crystal & system & theory & remark & E$_{ad}$ (negative values indicate attraction to the surface) [eV] \\
\hline
O$_2$ adsorbate on a clean amorphous Al$_2$O$_3$ substrate & undissociated, 0.90 molecules/nm² & RPBE-D3//r2SCAN+rVV10 & not checked against measurements; one small patch, and a learned potential made the glass & -0.15 \\